Simulation summary

PET-MAD-S 1.6 (machine-learned potential) predicts that TaAsSe (space group Immm, #71) has a volume of 18.9 Å³/atom.
DFT-r2SCAN gives RuPt<sub>3</sub>Al<sub>4</sub> (space group P4/mmm, #123) a volume of 14.0 Å³/atom.
DFT-PBEsol predicts that BaNbS<sub>3</sub> (space group Pm-3m, #221) (+0.5% biaxial strain in the (001) plane) has a volume of 22.6 Å³/atom.
DFT-r2SCAN gives Y<sub>6</sub>In<sub>3</sub>O<sub>2</sub> (space group I4/mmm, #139) an elastic stiffness c33 of 109.2 GPa, an elastic stiffness c44 of 29.37 GPa, an isotropic Poisson ratio (VRH) of 0.287, a polycrystalline longitudinal sound velocity of 4.566 km/s, a polycrystalline shear wave velocity of 2.496 km/s and a Θ<sub>D</sub> (elastic) of 284.9 K.
r2SCAN+D3(BJ) predicts that Sr3Ta2TiO9 (space group P-3m1) has a N(E) within ~0.4 eV of E<sub>F</sub> of 0.226 states/eV per atom.
RPA@r2SCAN predicts that Ba2TiSnO6 (space group P4/mmm) (P4/mmm order with 33% unlike pairs) has a configurational energy (Fm-3m ordering taken as zero) of 11.74 meV atom⁻¹.
DFT-r2SCAN predicts that NaUS<sub>4</sub> (space group R-3m, #166) has a N(E) within ~0.2 eV of E<sub>F</sub> of 0.733 states/eV per atom, an elastic stiffness c11 of 56.55 GPa, an elastic stiffness c12 of 112.2 GPa, an elastic stiffness c13 of 18.60 GPa, an elastic stiffness c33 of 29.18 GPa and an elastic stiffness c44 of 12.29 GPa.
DFT-PBEsol gives Rh<sub>3</sub>Ir (space group P6<sub>3</sub>/mmc, #194) a density of 15.20 g/cm3, an average nearest-neighbor distance of 2.673 Å, a lattice parameter a of 5.390 Å, a c-axis length of 4.349 Å and a mean distance d<sub>avg</sub> of the 12 nearest atoms from the Ir site of 2.684 Å.
DFT-r2SCAN predicts that Ta<sub>2</sub>Nb<sub>9</sub> (space group C2/m, #12) has a lattice parameter a of 13.62 Å, a unit cell dimension b of 4.675 Å, a c-axis length of 7.175 Å, a density of 10.05 g/cm3, an average nearest-neighbor distance of 2.835 Å and a β angle of the conventional unit cell of 120.0 °.
DFT-HSE06 gives NbCr<sub>2</sub>Se<sub>5</sub>S (space group Cm, #8) (+0.5% uniaxial strain along [010]) a computed band gap of 0.00 eV.
DFT-r2SCAN predicts that MgCd2Zn2O5 (space group I-4m2) (+1.6% biaxial strain in the (001) plane) has a lattice parameter a of 3.398 Å, a c-axis length of 23.57 Å, a density of 5.612 g/cm3, an average nearest-neighbor distance of 2.030 Å, a shortest Cd–neighbor distance in the first coordination shell of 2.198 Å and a maximum distance from Cd to its first-shell neighbors of 2.200 Å.
DFT-PBEsol predicts that FrLiHgS<sub>2</sub> (space group I-4m2, #119) (remark: doubtful) has an ε<sub>s</sub> of 13.8.
DFT-r2SCAN predicts that Fe<sub>6</sub>Pd<sub>5</sub>Ni (space group Immm, #71) has a volume of 13.3 Å³/atom.
DFT-r2SCAN gives Ca<sub>3</sub>Au<sub>2</sub>AgTl<sub>3</sub> (space group P-62m, #189) a lattice parameter a of 8.139 Å, a c-axis length of 3.853 Å, a density of 9.279 g/cm3, an average nearest-neighbor distance of 3.012 Å, a shortest Ca–neighbor distance in the first coordination shell of 3.142 Å and a maximum distance from Ca to its first-shell neighbors of 3.853 Å.
r2SCAN+SOC gives BaSrCdLaTe<sub>4</sub> (space group Imma, #74) (Imma order with 100% unlike pairs) (remark: doubtful: it includes the strain energy of another functional's geometry) a configurational energy (P2/m ordering taken as zero) of 14.00 meV atom⁻¹.
HSE12s predicts that TiCo (space group Pm-3m, #221) (remark: doubtful) has a N(E) within ~0.2 eV of E<sub>F</sub> of 0.317 states/eV per atom, a spin polarization near E<sub>F</sub> of 53.05 % and a maximum spin magnetic moment on a single atom of 1.790 μB.